{"formula": "CaMg2Rh2", "sg": "P4/mbm", "xc": "r2SCAN meta-GGA", "remark": "metallic, and in good metals electrons carry most of the heat", "ratio of bulk to shear moduli (K/G)": 2.15, "longitudinal elastic wave velocity (vl) [km/s]": 5.03, "transverse sound velocity [km/s]": 2.69, "mean sound speed [km/s]": 3.01, "Debye temperature θD [K]": 343, "theoretical minimum κL [W m⁻¹ K⁻¹]": 0.85}
{"formula": "Y10Ga3Sb3", "sg": "P-62m", "xc": "r2SCAN meta-GGA", "average net Bader charge per Y atom [e]": 1.36, "average net Bader charge per Ga atom [e]": -2.30, "average net Bader charge per Sb atom [e]": -2.09}
{"formula": "F2 Ge1 O1", "sg": "P2_1, No. 4", "xc": "r2SCAN+rVV10", "ratio of bulk to shear moduli (K/G)": 1.23, "longitudinal elastic wave velocity (vl) [km/s]": 3.01, "transverse sound velocity [km/s]": 1.88, "mean sound speed [km/s]": 2.07, "Debye temperature θD [K]": 260, "theoretical minimum κL [W m⁻¹ K⁻¹]": 0.67}
{"formula": "Cs3 I1 S1", "sg": "Pnma, No. 62", "xc": "r2SCAN+rVV10", "energy above the convex hull [meV atom⁻¹]": 35, "energy of cohesion [eV/atom]": 2.83, "mass density [g cm⁻³]": 3.88, "ΔEf with SOC [eV/atom]": -1.449}